First-principles data

With r2SCAN+rVV10, we obtain for Ga-doped polar orthorhombic ZrO2 (Pca2₁) with Ga on 6.25% of cation sites and charge-compensating vacancies on 1.56% of O sites (uniform switching with polar-spacer interchange, (111) film, ε_biax = 0%, one quasirandom Zr30Ga2O63 cell) a volume per cation at the transition state of 33.94 Å^3 and a calculated band-gap energy (at the transition state) of 4.1 eV. Calculations on an Al interstitial defect (Al_{i}) in zinc-blende BP in F-43m (q = +2, 1 unpaired spin) with HSE06 (partly with r2SCAN force constants) + T-matrix (remark: not checked against measurements; leaves out scattering by the defect's spin or reorientation; from a small supercell, whose images affect the defect strongly; the force constants are rough) yield a frequency of the lowest phonon-scattering resonance, sharp or broad, determined from scattering phase shifts of 9.3 THz. Calculations on an N vacancy near the interface of SiO2 on the polar faces of Al0.25Ga0.75N (0.7 Å into the Al0.25Ga0.75N from interface 2, the N face, (000-1), of Al0.25Ga0.75N against SiO2, at a site bonded to 1 Al + 2 Ga + 1 Si) with hybrid DFT (HSE06) (remark: one site in one model; the defect moves or rebonds away from this site; includes a wider rearrangement of the stack; this method missed its lab check; includes rebonding) yield a ΔQ (+3/+1) of 12.4 amu^½ Å. Calculations on the reaction Rh(MeCp)(chd)* → Rh(cyclo[C(CH2)CHCHCHCH])(chd)* + H* on Rh(111) precovered with 7.6 O per nm² (1.57 nm² cell, chd: 1,3-cyclohexadiene) with optB88-vdW//rev-vdW-DF2 (remark: the same calculation in rev-vdW-DF2 missed its lab check on clean surfaces' barriers; includes a transfer of charge that depends on the cell, and is probably overstated; the layer has a lower arrangement that the search missed; the barrier may be too high, as the path starts above the reactants' lowest state; the layer rearranges into a higher form than its reference, and a lower one may exist; the search may have missed a lower arrangement of the layer) yield an activation barrier relative to the adsorbed reactant of 1.19 eV. Calculations on iridium impurity atoms dissolved in Mo in Im-3m with PBEsol on r2SCAN geometries (remark: the same calculation in r2SCAN missed its lab check on differences between solutes) yield an equilibrium activation energy for diffusion by the vacancy mechanism, relative to its most stable site of 3.59 eV. With r2SCAN+rVV10, we obtain for O2-adsorbed fluorinated α-Al2O3(0001) slab with 5.1 terminal and 5.1 bridging F per nm² (molecular adsorption, coverage 0.73 nm⁻²) (remark: not checked against measurements) an adsorbate binding energy Eb (more negative = stronger binding) of -0.20 eV. Calculations on Bi substitutional at the Mo site of freestanding single-layer 2H-MoSe2 with rev-vdW-DF2 (remark: such values missed their lab check) yield a transition level ε(-/2-) measured from the VBM of 1.83 eV, a transition level ε(-/2-) measured down from the CBM of -0.34 eV and a vacuum-referenced (-1/-2) charge transition level of -3.70 eV. Calculations on an In atom (neighbours O at 2.07, 2.11 and 2.14 Å; nearest metal Ga at 3.01 Å; 2.21 Å from the defect) with the most spin in its sphere at an O vacancy holding one H (charge 0; as H on metal; the missing O was bonded to 2 In and 2 Ga; nearest metals Ga at 1.9 Å, Ga at 2.1 Å, In at 2.2 Å, In at 2.6 Å and Ga at 3.4 Å) in amorphous indium-gallium oxide (2:1 In:Ga) with LAK on r2SCAN geometries (remark: not checked against measurements; a learned potential made the glass; the structure isn't a minimum in HSE06; it may ionize in a larger cell; the isotropic part lacks core polarization; this form is never the stable one in HSE06) yield a Fermi contact term for ¹¹⁵In of 4915 MHz, a ¹¹⁵In hyperfine coupling tensor principal component (smallest in magnitude) of 4825 MHz, a middle eigenvalue of the In-115 hyperfine matrix (ordered by magnitude) of 4829 MHz and a principal value of A(¹¹⁵In) with the largest magnitude of 5090 MHz. Calculations on the W–La complex (W_{Hf}–La_{Hf}) in baddeleyite-type HfO2 (charge 0, spin 1/2, about C1 symmetry, nucleus: Hf with 7 O at 2.04 to 2.22 Å, 3.38 Å from the atom with the most spin) with hybrid DFT (HSE06) yield a net unpaired spin inside the atomic Voronoi polyhedron of 0.006 electrons, an integrated s spin density inside the atomic PAW sphere of 0.001 electrons and a d contribution to the site's PAW-sphere spin magnetisation of 0.005 electrons. With ωB97M-V with measured sublimation enthalpies and rev-vdW-DF2's formation energy of the solid, we obtain for the reaction 2 Ni(acac)2(g) + 7 Al(CH3)3(g) + 13/2 H2(g) → Ni2Al3(s) + 4 Al(acac)(CH3)2(g) + 13 CH4(g) (acac: acetylacetonate) (remark: this method missed its lab check) a reaction enthalpy at 298 K of -20.18 eV. Calculations on TS1 for Si-O hydrolysis of Si(OH)2F-OSiH3 (SiO2 cluster model) in water (no further explicit waters, etchant at 1 mol/L, associative path; at this point: Si-O forms) with B3LYP-D4/C-PCM yield a length of the Si–O bond to the leaving group of 1.623 Å, a magnitude of the unstable-mode frequency of 139 cm^-1, an incipient Si–O bond length of 2.331 Å and a forming bond–leaving group bond angle of 80 °. With r2SCAN ΔSCF, we obtain for a Hf atom (bonded to 6 O at 2.02 to 2.19 Å; 2.0 Å from the defect's centre; 3.4 Å into the monoclinic HfO2(010) from the electrode's outer plane) at an O vacancy (4.1 Å into the monoclinic HfO2(010) from the electrode's outer plane) in a stack of monoclinic HfO2(010) slab contacted on both sides by TiN(001), with a surplus of 7.5 O atoms nm⁻² (remark: atoms' shifts narrowly missed their lab check; one small model of the interface; includes a wider rearrangement of the stack; atoms move off their sites; the defect has rebonded away from its first site; a lower structure may be missing; the oxide's binding energies are probably too high) a Hf 4f binding-energy shift from gaseous HfF4 (Fermi-level reference for the solid, vacuum-level reference for the gas) of -8.51 eV. With DFT (r2SCAN), we obtain for a Ga atom (bonded to 4 O; to 5 O without the defect; 3.40 Å from the defect) at an O vacancy (charge +2; the missing O was bonded to 1 In and 2 Ga; nearest metals In at 1.9 Å, Ga at 2.0 Å, Ga at 2.6 Å, Ga at 2.7 Å and In at 3.3 Å) in amorphous indium-gallium oxide (1:5 In:Ga) (remark: not checked against measurements; a learned potential made the glass; includes a lasting rearrangement of the glass; without the cell's charged background, about 0.2 eV higher per unit of positive charge; with the core hole its sign may differ) an initial-state Ga 1s binding energy relative to the average for gallium in the defect-free film of 0.20 eV and a ΔEB(Ga 1s, initial state) with respect to the same site in the defect-free cell of 0.04 eV. With optB88-vdW on rev-vdW-DF2 geometries, we obtain for an ordered monolayer of the carboxylic acid C11H5F17O2 (R-COOH → RCOO* + H*, R = 1H,1H,2H,2H-perfluorodecyl, H* on a surface anion) on uncoated GaN(10-10) substrate (3.04 molecules/nm², 1 per cell) (remark: this kind of calculation missed its lab check; such changes were mostly too negative) a work function change upon coating (vacuum level shift, no band bending) of 0.11 eV. Calculations on an O atom (bonded to 2 In and 1 Ga; 3.95 Å from the defect) at an O vacancy holding two H (charge +2; as one H on metal and a hydroxyl; the missing O was bonded to 2 In and 2 Ga; nearest metals Ga at 1.7 Å, In at 2.3 Å, In at 2.4 Å, Ga at 2.6 Å and In at 3.5 Å) in amorphous In-Ga-Zn oxide (In:Ga:Zn = 3:2:1) with DFT (r2SCAN) (remark: such values missed their lab check; a learned potential made the glass; the sign means little, as η is near 1) yield an electric quadrupole coupling constant C_Q of the O-17 nucleus of -5.58 MHz and an electric-field-gradient (EFG) asymmetry η of 0.95. With DFT (r2SCAN), we obtain for diffusion of the interstitial C along the (101)[010] symmetric tilt grain boundary in θ-CuAl2 (remark: not checked against measurements; a lower structure of the clean boundary exists) a ΔE_seg (reference: same defect in bulk CuAl2, negative = segregation favored) of -0.64 eV. With PBEsol + non-self-consistent spin-orbit coupling on rescaled r2SCAN geometries, we obtain for a free-standing [100] nanowire (d = 0.45 nm) of Pt2Si in I4/mmm (4 atoms/cell, cell formula Pt2Si2, 300 K, I ∥ wire axis) (remark: not checked against measurements; gapped, so only thermal carriers conduct and the value is very unsure) a conductance in the ballistic limit of 0.583 G₀, a Sharvin conductance per unit area of 0.290 ×10¹⁵ S/m², a ratio of ballistic conductance per cross-sectional area to that of the bulk of 0.604 and a conductivity normalised by its bulk value at the same constant τ of 0.212. Calculations on a Cr atom occupying a Zr lattice site (Cr_{Zr}) in ZrB2 in P6/mmm with DFT (r2SCAN) yield a Cr Bader charge of 1.05 e, a Cr magnetic moment of 2.69 Bohr magnetons, a relaxation volume ΔV_rel of -4.7 Å^3, a d_min(Cr-B) of 2.52 Å and a d_min(Cr-Zr) of 3.15 Å. With LAK on r2SCAN geometries, we obtain for a Zn atom (bonded to 4 O; 3.00 Å from the defect) at an O vacancy holding one H (charge -1; as H on metal; the missing O was bonded to 1 In, 1 Ga and 2 Zn; nearest metals Ga at 1.7 Å, Zn at 1.9 Å, In at 2.1 Å, Zn at 2.2 Å and Zn at 3.4 Å) in InGaZnO4 (amorphous, quench rate = 270 K/ps) (remark: such values missed their lab check; a learned potential made the glass; metals trap two of the electrons, and in HSE06 such forms are almost never as stable as charge +1) a ⁶⁷Zn C_Q of 25.4 MHz. Calculations on Ru24Mo36N40 in amorphous form (liquid-quenched) with r2SCAN on PBEsol geometries (remark: a learned potential made the glass) yield an approximate fractional Ru character of the projected DOS at εF of 42 %, an approximate fractional Mo character of the projected DOS at εF of 50 % and an approximate fractional N character of the projected DOS at εF of 7 %. Calculations on the decomposition of surface-bound Si3H8 to surface-bound SiH3SiHSiH3 and H on Si-terminated IrSi(011) (b < a < c) bearing an F precoverage of 5.1 per nm² (lateral cell area: 1.57 nm²) with rev-vdW-DF2 (remark: the saddle is mainly another motion than the bond's breaking) yield a TS Si···H distance (bond cleavage) of 1.61 Å, a transition-state imaginary-mode wavenumber with immobile slab atoms, sign dropped of 50 cm^-1, a net QTAIM charge on the adsorbate in the transition state of 0.35 e and a ΔZPE‡ (forward) of 0.01 eV. With r2SCAN+rVV10, we obtain for a gain peak (mostly the C-H stretch of CH3 bonded to C; the higher in wavenumber of 2 such) in the infrared difference spectrum (after less before, reacting groups only, field normal to the surface, 20 cm-1 line width) of the step SiH3(NiPr2) → SiH3* + NiPr2* on bare Ru(0001) (1.0 nm² cell) (remark: not checked against measurements; the product may have lower forms) a per-cell gain in infrared absorption intensity, given as that of one equally tall line of 33 km/mol. With optB86b-vdW on r2SCAN geometries, we obtain for Pd diffusion via vacancies in TiSi in Pnma (on the Ti site, paired with a V_Ti, axes b < c < a, rich limits from the pure elements or spontaneous vacancy formation, competing phases ignored) (remark: the same calculation in r2SCAN missed its lab check; diffusion in real samples may be far faster) an activation energy of diffusion with equilibrium vacancies, Ti-rich of 6.02 eV and an activation energy of diffusion with equilibrium vacancies, Si-rich of 4.47 eV. With rev-vdW-DF2//r2SCAN+rVV10, we obtain for the etch step (*Ge)2(*SiH)Ge• + Br2(g) → (*Ge)2(*SiH)GeBr + Br(g) (the dangling bond taking Br from Br2) on dimerized Si0.5Ge0.5(100)-(2×1) with all dimer atoms singly capped by hydrogen (1.22 nm² slab model) (remark: not checked against measurements; one random arrangement of the alloy; other bonds change too; without the halogen atom's spin-orbit coupling) a net energy change from isolated reactants to isolated products of -0.91 eV. Calculations on the 102 O atoms in non-crystalline In–Ga–Zn oxide with [In]:[Ga]:[Zn] = 4:1:1 (quenched, defect-free, sample ID 6) with LAK on r2SCAN geometries (remark: such values missed their lab check; a learned potential made the glass) yield an average absolute nuclear quadrupole coupling constant C_Q of ¹⁷O across all sites of 3.07 MHz, a magnitude of the ¹⁷O quadrupole coupling constant C_Q averaged over the 39 atoms with 3 metal nearest neighbors of 4.25 MHz, a magnitude of the ¹⁷O quadrupole coupling constant C_Q averaged over the 60 atoms with 4 metal nearest neighbors of 2.37 MHz and a magnitude of the ¹⁷O quadrupole coupling constant C_Q averaged over the 3 atoms with 5 metal nearest neighbors of 1.82 MHz. With G0W0@ωB97X-D3(BJ)//ωB97X-D3(BJ), we obtain for gaseous GeH(NMe2)2 (name: bis(dimethylamido)hydridogermanium) (remark: not checked against measurements) an ionisation energy of occupied level 7, counted from the highest, degenerate levels grouped of 11.7 eV, an ionisation energy of occupied level 8, counted from the highest, degenerate levels grouped of 11.9 eV, an ionisation energy of occupied level 9, counted from the highest, degenerate levels grouped of 13.1 eV, an ionisation energy of occupied level 10, counted from the highest, degenerate levels grouped of 13.8 eV, an ionisation energy of occupied level 11, counted from the highest, degenerate levels grouped of 14.3 eV and an ionisation energy of occupied level 12, counted from the highest, degenerate levels grouped of 14.9 eV. Calculations on a Cl atom occupying a C lattice site (Cl_{C}) in 3C-SiC in F-43m (q = +2, 1 unpaired spin) with DFT-PBEsol (remark: from a small supercell, whose images affect the defect strongly) yield a radial distance R of the 4 nearest Si atoms from Cl of 2.30 Å and a Cl–Si bond-stretching stiffness for each of the 4 Si atoms closest to Cl of 2.3 eV/Å². Calculations on a Mn interstitial defect (Mn_{i}) in zircon-type ZrSiO4 with r2SCAN with HSE06 band edges (remark: a lower state may be missing) yield a ZPL position for hole capture by a center of charge +1 of 3.96 eV, a Franck-Condon shift dFC for capture of a hole by a center of charge +1 of 0.84 eV, an average vibrational quantum for hole capture by a center of charge +1 of 73 meV, a lower bound on the HR factor for hole capture at charge +1 of 11.6, a classical barrier for nonradiative hole capture in charge state +1 of 2.88 eV and an emission linewidth at 300 K for hole capture by the +1 charge state of 0.62 eV. With LC-ωPBE-D3(BJ)/SMD//B3LYP-D4, we obtain for the aqueous cleavage of the Si-N bond of Si(NH2)F2-NHSiH3 (a cluster model of silicon nitride) by H3PO4 with H3O⁺ (3 further explicit waters, etchant at 1 mol/L, its parts already together, associative path) (remark: this method missed its lab check; the vibrations don't confirm a saddle) a G_rel of the 1st TS (forming Si–O bond, 25 °C, zero at separated reactants) of 26.7 kJ/mol. With HSE06+D3(BJ)//r2SCAN+rVV10, we obtain for a single Fe adatom on β-Si3N4(10-10) with 4.5 NH2 and 4.5 NH per nm² (unreacted with the surface) (remark: the same calculation in r2SCAN+rVV10 missed its lab check; may include a change of the surface itself; rests on an intact structure that is metastable against reacting with the surface) an atomic binding energy to the surface, referenced to the atom in vacuum (positive if bound) of 1.01 eV. Calculations on InGaZnO4 (R3m) with Si on 4% of the Zn sites (4.9×10²⁰ cm⁻³) (crystal with Ga and Zn in separate layers, periodic array of neutral dopants, at the undoped r2SCAN lattice, site symmetry m, no spin-orbit coupling) with TASK on r2SCAN geometries (remark: not checked against measurements) yield an EF relative to the CB edge (undoped host, rigid bands, equal number of added electrons) of 1.051 eV and a DOS at the Fermi level in the rigid-band approximation (undoped host, same electron density) of 1.7e+21 per eV per cm³. With rev-vdW-DF2//r2SCAN+rVV10, we obtain for the etch step (*Si)(*SiH)2SiI + I2(g) → (*Si)(*SiH)SiI2 + *SiHI (I2 breaking the Si-Si chain bond) on Si(110):H (1 H per top Si) (1.25 nm² slab model) (remark: r2SCAN+rVV10 missed its lab check on barriers; a lower path may exist) an activation energy from the adsorbed state of 2.39 eV, a ΔE‡ measured from the separated reactants of 1.89 eV and an activation energy of the reverse reaction of 0.55 eV.